Calculated properties

Within PBEsol ΔSCF on r2SCAN+rVV10 geometries, an O atom (bonded to N) of intact adsorbed NO on Ir(111)-(2×2)-O (θ = 1/4, fcc sites) (coverage 0.98 per nm²) is found to have a core-level O 1s binding energy (from the Fermi level, calibrated to one measured line) of 532.85 eV.